compound  space group  case  theory  remark  result
MnGaB  Cmmm, orthorhombic  (100) surface, t_film = 8.4 Å  HSE06  doubtful: it includes the strain energy of another functional's geometry  surface energy 0.6 J/m^2
SrRhGe3  I4mm, tetragonal  neutral germanium vacancy defect (4-fold site), 25-atom supercell, referenced to the pure elements  optB86b-vdW  doubtful: it includes the strain energy of another functional's geometry  formation enthalpy 1.8 eV
Pb2SnBr6  R-3m, rhombohedral  gallium-for-tin substitution, 1 of 4 replaced  HSE06  -  computed max. energy gap near EF 1.108 eV; computed energy gap between occupied and unoccupied states 0.774 eV; total spin moment ms of the cell 1 μ_B; largest single-site spin moment (m_max) 0.391 μ_B
MnBiSe2I  C2/m, monoclinic  antimony-for-bismuth substitution, 1 of 6 replaced  HSE06  not the ground state  computed max. energy gap near EF 1.993 eV; computed energy gap between occupied and unoccupied states 1.993 eV; total spin moment ms of the cell 30 μ_B; largest single-site spin moment (m_max) 4.562 μ_B